Calculated properties

trigonal Pd2Al3 (space group P-3m1), free-standing 0.84 nm thick (11-20) film, number of atomic layers N = 4
functional: r2SCAN
Fermi-level DOS per atom: 0.353 states/(eV atom)

amorphous InGaO_x (In/Ga = 1/5), O atom (of a hydroxyl; neighbours Ga at 2.00 Å (which has 5 O), In at 2.23 Å (6 O), Ga at 2.26 Å (6 O); H at 0.981 Å; 0.98 Å from the defect) at interstitial H (charge +1; as a hydroxyl; nearest metals Ga at 2.4 Å, Ga at 2.6 Å, Ga at 2.7 Å, In at 2.8 Å and In at 2.9 Å)
functional: LAK with a full core hole on r2SCAN geometries
remark: such values missed their lab check; a learned potential made the glass
chemical shift of the O K absorption edge onset vs. the same atom with the defect absent: 1.85 eV
O K-edge XAS centroid shift vs. the same atom in the defect-free structure: 0.73 eV

CO adsorbed on GaN(10-10) carrying a single OH on every top-layer Ga and a single H on every top-layer N, non-dissociative adsorption, θ = 1.01 nm⁻²
functional: r2SCAN+rVV10
remark: at best metastable, as a reacted form is lower in r2SCAN+rVV10
adsorbate charge state from Bader charge analysis (net charge, electron gain negative): 0.00 e
ΔE_vac on adsorption: -0.02 eV

α-cristobalite SiO2(101) with a single-silanol surface concentration of 4.9 × 10¹⁴ cm⁻², reaction O-SiHCl2* + NH3 → O-SiCl2(NH2)* + H2 (co-reactant's ligand exchange; following O-H* + SiHCl3 → O-SiHCl2* + HCl; the grafted Si is bonded to one O of the surface), 1.63 nm² surface cell
functional: HSE06-D3(BJ)//r2SCAN+rVV10 with a CCSD(T) cluster correction
remark: r2SCAN+rVV10 missed its lab check on barriers
reaction barrier with respect to the adsorbed initial state: 1.70 eV
relative energy of the TS (separated reactants = 0): 1.08 eV
reverse activation energy relative to the adsorbed products: 1.87 eV

a-Si:H with 10 at.% H (H12Si108 model), reaction Si-H + H2S → Si-SH + H2 of one molecule with one Si-H bond, one bond chosen as typical (1.49 Å), attacked Si coordinated by 1 H and 3 Si, leaving H by 1 Si
functional: r2SCAN+rVV10
remark: this method missed its lab check on reaction energies; a learned potential made the glass; some cells of the glass have a lower form
E_products − E_reactants (free molecule and empty glass as reactants, byproduct removed to the gas phase): 0.34 eV

clean Si(111)-2×2 with adatoms, band of the Si-Si stretch of SiH bonded to two Cl and Si (mixed with the symmetric Si-Cl stretch of Cl bonded to Si; motion of the slab's own bonds; one mode per cell) at the reacting site after the step SiH2Cl2(g) → SiHCl2* + H* (at an adatom and the nearest rest atom (bare Si and bare Si)), 1.5 nm² cell
functional: PBEsol
remark: not checked against measurements; the product may have lower forms; less sure, as it couples to atoms that were held; rough, from few k-points
per-cell infrared absorption intensity summed over x and y in the surface plane: 4.3 km/mol

gas-phase dissociative ionization e⁻ + CrO2(OH)(OiPr) → CrO2(OiPr)⁺ (rearranged) + OH + 2 e⁻
functional: ωB97M-V//ωB97X-D3(BJ)
remark: not checked against measurements
minimum energy thermochemically required for the reaction at 0 K: 11.45 eV

InGaZnO4 (amorphous, quench rate = 3 K/ps), O atom (bonded to 1 Ga and 2 Zn at 1.81 to 2.04 Å), quenched sample no. 6, free of defects
functional: HSE06 on r2SCAN geometries
remark: such values missed their lab check; a learned potential made the glass
C_Q(¹⁷O): -6.02 MHz

HZO (HfZrO4) (space group Pc), Hf-site Ti next to O-site F, polar orthorhombic phase, Hf and Zr in alternate (001) planes, charge -1, spin 1, on the O site with 2 Hf and 1 Zr at a mean 2.11 Å, about C1 symmetry, nucleus: O with 2 Zr at 2.11 to 2.18 Å, 1 Ti at 2.16 Å and 1 Hf at 2.17 Å, 2.16 Å from the atom with the most spin
functional: HSE06
isotropic ¹⁷O HFCC: 2.45 MHz
anisotropic ¹⁷O hyperfine coupling constant b (A∥ = a + 2b): 0.57 MHz
¹⁷O CQ: -1.24 MHz
EFG asymmetry (Vxx − Vyy)/Vzz: 0.57
N↑ − N↓ in the atom's Voronoi cell: 0.032 electrons
s-orbital spin population in the atom's PAW sphere: -0.001 electrons

decomposition of surface-bound NH3 to surface-bound NH2 and H on Rh(211) with 9.4 coadsorbed NH per nm², 1.07 nm² surface supercell
functional: harmonic transition-state theory on RPBE//rev-vdW-DF2
log10 of the forward rate constant in s⁻¹ at 200 °C: -2.1
log10 of the forward rate constant in s⁻¹ at 300 °C: 0.3
log10 of the forward rate constant in s⁻¹ at 400 °C: 1.9
log₁₀(k_−1/s⁻¹), reverse step, per site with θ = 1 for each reacting adsorbate, T = 300 °C: 5.6
log10 of the reactive uptake coefficient at 300 °C, excluding site blocking by the layer: -13.6

the aqueous cleavage of the Ti-O bond of TiF3-OSi(OH)3 (a cluster model of a silicate of Ti) by F⁻, 3 further explicit waters, etchant at 1 mol/L, a path on which the metal first binds the new group
functional: ωB97M-V/SMD//B3LYP-D4
remark: this method missed its lab check; the vibrations don't confirm a saddle; includes the metal's uptake of water; the metal may hold too few waters; forms with a further bridge, which can be much lower, were left out
electronic energy of TS2 (Ti-O bond cleavage) relative to the separated reactants: -117.6 kJ/mol

amorphous Al3O3N, reaction Al-N + NH3 → Al-NH2 + H-N of one molecule with one Al-N bond, at one 1.88 Å bond picked for a low transition state and for a low product, with the attacked Al bonded to 4 O and 1 N, and the leaving N to 4 Al at angles of 89°, 109° and 110° to the bond
functional: PBE0-D3(BJ) on r2SCAN+rVV10 geometries
remark: not checked against measurements; a learned potential made the glass; other bonds change too; the search is unsure in glasses with a metal
insertion energy of the intact molecule from the gas phase to a site beside the bond in the empty glass: 0.24 eV

free-standing (10-10) La2O3 slab (hexagonal, P-3m1) comprising 4 cation layers, 2 H2O adsorbed per side per 48 Å², (2×1) surface unit cell, indices of the 3.9 × 3.9 × 6.1 Å bulk cell
functional: r2SCAN+rVV10
remark: not checked against measurements; sensitive to the arrangement of H
average bond length d_avg in cation layer 1 counted from the side where the vacuum level is higher: 2.452 Å
average bond length d_avg in cation layer 2 counted from the side where the vacuum level is higher: 2.451 Å
average bond length d_avg in cation layer 3 counted from the side where the vacuum level is higher: 2.451 Å
average bond length d_avg in cation layer 4 counted from the side where the vacuum level is higher: 2.446 Å

amorphous In-Ga-Zn oxide (In:Ga:Zn = 1:3:6), In atom (neighbours O at 2.09, 2.09, 2.16, 2.24, 2.24 and 2.29 Å; nearest metal Ga at 3.02 Å; 4.97 Å from the defect) at an O vacancy with one H 2.3 Å away (charge 0; as H on metal; the missing O was bonded to 1 Ga and 2 Zn; the metals nearest to the vacant site are Ga at 1.7 Å, Zn at 1.8 Å, Zn at 2.2 Å, Zn at 2.6 Å and Ga at 3.2 Å)
functional: LAK on r2SCAN geometries
remark: not checked against measurements; a learned potential made the glass; the isotropic part lacks core polarization; this form is never the stable one in HSE06
¹¹⁵In isotropic hyperfine coupling constant: 85.0 MHz
¹¹⁵In hyperfine coupling tensor principal component (smallest in magnitude): 82.0 MHz
A_mid(¹¹⁵In) (hyperfine principal value of intermediate magnitude): 82.0 MHz
principal ¹¹⁵In hyperfine coupling constant of greatest magnitude: 90.0 MHz

interstitial O in amorphous In-Zn oxide (In:Zn = 5:1), at a site where it rests at charge 0 as a peroxide ion, with O bonded to Zn at 1.95 Å, In at 2.36 Å, and O bonded to Zn at 2.12 Å, In at 2.15 Å, Fermi level at the conduction band minimum, against ½O2
functional: r2SCAN
remark: a learned potential made the glass; not checked against measurements, and a related check on crystals missed; one site in one model; includes a lasting rearrangement of the glass
defect formation energy E^f[X^q] for q = -2: -0.49 eV

H-saturated 3C-SiC(001) (2×1) surface, reaction SiH3(g) + H* → SiH4(g) (abstraction by a radical) at a surface Si atom, surface cell area 1.52 nm²
functional: RPBE//r2SCAN+rVV10
remark: r2SCAN+rVV10 missed its lab check on barriers; a barrierless path may exist
energy barrier measured from the adsorbed state: 0.07 eV
saddle-point energy relative to the separated reactants: 0.18 eV
reverse activation energy from the adsorbed products: 0.47 eV
energetic span of the reaction path, desorption included (largest rise from any state to a later one): 0.18 eV

Al (space group Fm-3m), Mo migration by the vacancy mechanism, on Al's site, paired with a vacancy of Al
functional: optB86b-vdW on r2SCAN geometries
remark: not checked against measurements
barrier to long-range 3D migration: 2.16 eV
highest transition-state energy among the impurity hops, referenced to the ground-state impurity–vacancy complex: 2.16 eV
solute–vacancy binding enthalpy at 0 K (positive when the pair is bound): -0.05 eV

tetragonal niobium trialuminide (NbAl3) (space group I4/mmm), neutral Al vacancy
functional: r2SCAN
remark: not checked against measurements
defect formation energy with the Al chemical potential set to bulk Al: 2.42 eV

Mo(110) (clean), band of the scissor of CH2 bonded to C and Zn (one mode per cell) at the reacting site after the step ZnEt2 → ZnEt* + Et*, 1.1 nm² supercell
functional: rev-vdW-DF2
remark: such values missed their lab check in r2SCAN+rVV10; the product may have lower forms
harmonic wavenumber: 1396 cm⁻¹

cubic Ga3AlP4 (space group P-43m), P-site H, atomically ordered alloy
functional: r2SCAN with HSE06 band edges
remark: a charge may not be stable
transition level ε(0/-) measured from the VBM: 1.65 eV
transition level ε(0/-) measured down from the CBM: 0.64 eV
transition level ε(-/2-) measured from the VBM: 1.80 eV
transition level ε(-/2-) measured down from the CBM: 0.49 eV

gaseous W(CO)4(OH2), name: aquatetracarbonyltungsten
functional: binary-encounter-Bethe (BEB) theory on G0W0 levels//ωB97X-D3(BJ)
remark: not checked against measurements
total electron impact ionisation cross-section at 50 eV: 20.4 Å²
total electron impact ionisation cross-section at 70 eV: 22.0 Å²
total electron impact ionisation cross-section at 100 eV: 21.8 Å²
total electron impact ionisation cross-section at 200 eV: 18.0 Å²
total electron impact ionisation cross-section at 500 eV: 11.0 Å²
total electron impact ionisation cross-section at 1000 eV: 6.76 Å²

Pca2₁ Hf0.5Zr0.5O2 with 12.5% Gd on cation sites, compensated by vacancies on 3.12% of O sites, ε = 0% (biaxial), (001) film, Hf14Zr14Gd4O62 SQS supercell, uniform P reversal, oxygen moving across the cation planes via a Pbcm structure
functional: LDA
remark: the same calculation in r2SCAN+rVV10 missed its lab check; real films switch at far lower fields
Ec,int from the path's maximum slope, forward direction: 21.3 MV/cm
homogeneous-switching coercive field from the path's steepest slope, backward: 29.5 MV/cm

reaction AlH2(iPr-amd)* → AlH2* + iPr-amd* on Al-terminated Ni2Al3(10-11), iPr-amd: N,N'-diisopropylacetamidinate
functional: r2SCAN+rVV10//rev-vdW-DF2
remark: this method puts whole depositions too far uphill
reaction energy relative to isolated adsorbed species, without coadsorbate interactions: -0.41 eV

one CO molecule on free-standing monolayer h-BN with a 16-atom hole (four rings, fused as in pyrene) whose 10 rim atoms each carry one H, the relaxed defect's two sides differ, and one is called the upper
functional: r2SCAN+rVV10
remark: r2SCAN+rVV10 missed its lab check on the few such cases measured; only a gas that has settled in a well meets a barrier
permeation transition-state energy relative to the gas phase: -0.109 eV

gas-phase silylation Rh(MeCp)(chd) + SiH4 → Rh(SiH3)(chd) + MeCpH, MeCpH: 1-methylcyclopentadiene, chd: 1,3-cyclohexadiene
functional: ωB97X-D3(BJ)
reaction entropy change ΔS at 298 K and a pressure of 1 bar: 66.1 J/(mol K)
zero-point vibrational energy contribution to the heat of reaction: 3.0 kJ/mol

(MeCp)PtMe3 on the bare (0001) face of Ti, non-dissociative adsorption, θ = 0.84 nm⁻²
functional: r2SCAN+rVV10
remark: partly dissociated, with a bond stretched by over 18%; the slab's magnetism is unchecked; the slab's magnetism is probably much exaggerated; at best metastable, as a reacted form is lower in r2SCAN+rVV10
E_def(surface): 1.04 eV
adsorbate strain energy (distortion/interaction analysis): 5.07 eV
interaction energy of the deformed adsorbate and surface: -9.38 eV
non-local dispersion part of the adsorption energy: -0.95 eV

monoclinic hafnium oxide (space group P21/c), Cu at an interstitial site next to Hf-site Sc, μ_tot(q = +1) = 1 μB, μ_tot(q = 0) = 0 μB
functional: r2SCAN
remark: such values missed their lab check
Franck–Condon energy EFC in final charge state +1, from the ground-state geometry of initial charge state 0: 1.52 eV
Huang–Rhys factor S for relaxation in charge state +1 from the geometry of charge state 0: 60
effective vibrational energy ħΩ of the charge +1 state along the +1/0 configuration coordinate: 22 meV
Franck–Condon energy EFC in final charge state 0, from the ground-state geometry of initial charge state +1: 1.25 eV
Huang–Rhys factor S for relaxation in charge state 0 from the geometry of charge state +1: 54
effective vibrational energy ħΩ of the charge 0 state along the +1/0 configuration coordinate: 19 meV

m-ZrO2 (space group P21/c) with substitutional La at 3.12% of cation sites and H at 1.56% of anion sites, cell and ions relaxed to zero stress, single Zr31LaO63H SQS cell
functional: r2SCAN
remark: not checked against measurements
total energy relative to the ferroelectric orthorhombic phase (Pca21): -36.9 meV per formula unit

amorphous 2:1:3 indium-gallium-zinc oxide, O atom (neighbours Zn at 1.94 Å (which has 4 O), Ga at 2.01 Å (5 O), Zn at 2.12 Å (4 O), In at 2.33 Å (6 O); 3.14 Å from the defect) at an O vacancy (charge +2; the missing O was bonded to 2 Ga and 2 Zn; nearest metals Ga at 1.9 Å, Zn at 2.4 Å, Ga at 2.4 Å, Zn at 2.5 Å and Zn at 3.6 Å)
functional: HSE06 on r2SCAN geometries
remark: such values missed their lab check; a learned potential made the glass; includes a lasting rearrangement of the glass
C_Q(¹⁷O): -3.58 MHz
electric-field-gradient (EFG) asymmetry η: 0.62

alpha-alumina, Al-site Mg next to Al-site Mg, charge 0, spin 1, about Ci symmetry, nucleus: O with 3 Al at 1.85 to 1.93 Å and 1 Mg at 2.04 Å, 2.55 Å from the atom with the most spin, mean of 2 alike
functional: HSE06
PAW-sphere p spin population of the atom: 0.041 electrons

reaction Cu(acac)2(g) + 2/3 CH3CH(CH3)OH(g) → Cu(s) + 2 CH3C(CH3)O(g) + 2 CH2CO(g) + C2H2(g) + 2/3 H2O(g), acac: acetylacetonate
functional: r2SCAN+rVV10//rev-vdW-DF2
remark: this method missed its lab check, putting depositions too far uphill
ΔEel for the reaction: 5.29 eV
ΔG at 200 °C with each gas at 1 bar: 1.56 eV
ΔG at 300 °C with each gas at 1 bar: 0.87 eV
ΔG at 400 °C with each gas at 1 bar: 0.18 eV

amorphous GaZnO_x (Ga/Zn = 1/1), O atom (bonded to 2 Ga and 2 Zn; 3.92 Å from the defect) at an O vacancy holding two H (charge 0; as two H on metals; the missing O was bonded to 2 Ga and 1 Zn; nearest metals Ga at 1.8 Å, Ga at 1.9 Å, Zn at 2.4 Å, Zn at 2.6 Å and Ga at 3.4 Å)
functional: HSE06 on r2SCAN geometries
remark: such values missed their lab check; a learned potential made the glass; includes a lasting rearrangement of the glass; the sign means little, as η is near 1
C_Q(¹⁷O): -3.04 MHz